First-principles data

tetragonal BeZnSn$_{2}$As$_{4}$(1 0 0) surface (I-4, no. 82), 14.3 Å thick by PBEsol -> electron affinity χ 3.98 eV
CdHgSSe (P3m1), (11-20) surface, 6.4 Å film by HSE06 -> electron affinity χ 3.97 eV
monoclinic Bi$_{4}$S$_{5}$Se(0 1 0) surface (C2/m, no. 12), 8.1 Å thick by LDA -> electron affinity χ 4.79 eV
NaAlP$_{2}$Se$_{6}$, arsenic at the phosphorus position in a sheet, with 7.14% arsenic by HISS -> electron affinity χ 3.64 eV
Ruddlesden-Popper Ba2SnO4 (I4/mmm), (100) surface, 10.4 Å film by MS1 -> electron affinity χ 1.71 eV
MgMn$_{2}$O$_{8}$, two-dimensional (2D) nanosheet by r2SCAN -> electron affinity χ 6.63 eV
monoclinic BaSn$_{2}$Te$_{3}$(1 0 0) surface (C2/c, no. 15), 14.0 Å thick by TPSS -> electron affinity χ 4.31 eV
trigonal BaCu$_{2}$Se$_{2}$(11-20) surface (P-3m1, no. 164), 8.3 Å thick by HSE06 -> electron affinity χ 2.12 eV
Ruddlesden-Popper Sr2TiO4 (I4/mmm), (100) surface, 7.7 Å film by MS-B86bl -> electron affinity χ 1.42 eV
rhombohedral MgCdSTe(11-20) surface (R3m, no. 160), 8.6 Å thick by r2SCAN+D3(BJ)-ATM -> electron affinity χ 3.57 eV
monoclinic Ca$_{2}$MnBiO$_{6}$(0 1 0) surface (C2/m, no. 12), 5.6 Å thick by r2SCAN+rVV10 (remark: not the ground state) -> electron affinity χ 4.60 eV
monoclinic K$_{2}$MgGeS$_{4}$(1 0 0) surface (C2, no. 5), 3.5 Å thick by PBEsol -> electron affinity χ 3.41 eV
tetragonal Ra$_{2}$ZrO$_{4}$(1 0 0) surface (I4/mmm, no. 139), 10.5 Å thick by r2SCAN+rVV10 -> electron affinity χ 1.09 eV
Rb2K2CdP2 (R-3m), (11-20) surface, 5.8 Å film by HSE06 -> electron affinity χ 1.26 eV
tetragonal Mg$_{2}$CdZn$_{2}$S$_{5}$(1 0 0) surface (I-4m2, no. 119), 3.9 Å thick by r2SCAN -> electron affinity χ 3.19 eV
orthorhombic In$_{2}$STe$_{2}$(1 0 0) surface (Imm2, no. 44), 4.4 Å thick by rev-vdW-DF2 -> electron affinity χ 3.96 eV